Computed values

## decomposition of surface-bound CHCHO to surface-bound C2H2 and oxygen adatom on Ir(111)
rev-vdW-DF2 results
C-O distance in the transition state (breaking bond): 2.04 Å
magnitude of the transition state's imaginary frequency (rigid slab): 361 cm-1
net Bader charge on the adsorbate in the transition state: -0.81 e
zero-point correction to the forward barrier: -0.09 eV

## decomposition of surface-bound CH3N(CH3)CH2C(CH3)(O)O to surface-bound CH3N(CH3)CH2C(CH3)O and oxygen adatom on Cu(111)
rev-vdW-DF2 results
C-O distance in the transition state (breaking bond): 1.98 Å
magnitude of the transition state's imaginary frequency (rigid slab): 222 cm-1
net Bader charge on the adsorbate in the transition state: -1.04 e
zero-point correction to the forward barrier: -0.04 eV

## the reaction CH2OH* → CH2* + OH* on Mo(111)
rev-vdW-DF2 results
C-O distance in the transition state (breaking bond): 1.90 Å
magnitude of the transition state's imaginary frequency (rigid slab): 438 cm-1
net Bader charge on the adsorbate in the transition state: -0.78 e
zero-point correction to the forward barrier: -0.08 eV

## decomposition of surface-bound CH2CO to surface-bound CH2C and oxygen adatom on Ru(10-11)
rev-vdW-DF2 results
C-O distance in the transition state (breaking bond): 1.97 Å
magnitude of the transition state's imaginary frequency (rigid slab): 464 cm-1
net Bader charge on the adsorbate in the transition state: -1.04 e
zero-point correction to the forward barrier: -0.07 eV